Formula, Space group, Functional, Result
SmGdO2S, "P3m1, trigonal", r2SCAN, hole mass (in the ab plane) 0.92 m_e; hole mass (along c) 4.2 m_e
Cd2As3I, "C2/c, monoclinic", r2SCAN+rVV10, hole mass (at 5° from the normal to the ab plane) 0.41 m_e; hole mass (at 5° from a) 0.85 m_e; hole mass (along b) 1.1 m_e
NiCm6Si2S14, "P3, trigonal", r2SCAN, hole mass (in the ab plane) 5.5 m_e; hole mass (along c) 34 m_e
Zn3MnS4, "P3m1, trigonal", r2SCAN, hole mass (in the ab plane) 4.5 m_e
Rb3SmTm2S6, "C2/m, monoclinic", r2SCAN+rVV10, hole mass (along a) 0.64 m_e; hole mass (along b) 0.64 m_e; hole mass (normal to the ab plane) 4.5 m_e
KCu2Sc3Se6, "C2/m, monoclinic", r2SCAN, hole mass (along b) 0.22 m_e; hole mass (at 20° from [10−1]) 0.83 m_e; hole mass (at 10° from [101]) 2.2 m_e
CuScSe2, "Pnma, orthorhombic", r2SCAN, hole mass (along b) 0.43 m_e; hole mass (along c) 0.71 m_e; hole mass (along a) 0.82 m_e
K2ZrAs2O6, P-3m1, r2SCAN, hole mass (in the ab plane) 1.5 m_e; hole mass (along c) 1.9 m_e